Simulation summary

crystal & space group & case & functional & remark & result \\
\hline
diamond-cubic Ge & Fd-3m & P on Ge's site next to interstitial O, at the measured lattice, charge +1 & r²SCAN & - & Bader charge of one Ge atom 2.5 Å from the defect center 0.16 e; Bader charge of one Ge atom 2.6 Å from the defect center 0.50 e; Bader charge of one Ge atom 2.7 Å from the defect center 0.12 e; Bader charge of one Ge atom 2.8 Å from the defect center 0.12 e; Bader charge of one Ge atom 3.7 Å from the defect center 0.01 e; 3-atom average of the Ge net atomic charge (Bader) at 3.8 Å from the defect center 0.00 e \\
rutile germanium dioxide & - & oxygen divacancy (Vac_O–Vac_O), charge state 0 & r²SCAN & the vacancy's electrons may be shared out unevenly & Bader charge of one Ge atom 3.3 Å from the defect center 2.48 e; 6-atom average of the O net atomic charge (Bader) at 3.6 Å from the defect center -1.28 e; 2-atom average of the O net atomic charge (Bader) at 3.7 Å from the defect center -1.29 e; Bader charge of one O atom 5.1 Å from the defect center -1.31 e \\
adsorbate-free (100) surface of Si0.5Ge0.5 with p(2×2)-ordered tilted dimers & - & surface Ge atom (bonded to Si and 3 Ge; 1.5 Å below the surface's top heavy atom; one of 3 alike) & r2SCAN on r2SCAN+rVV10 geometries & one random arrangement of the alloy & net Bader charge of the germanium atom in the ground state -0.14 e; q_Bader(Ge) with the core hole (hole charge included) -0.57 e \\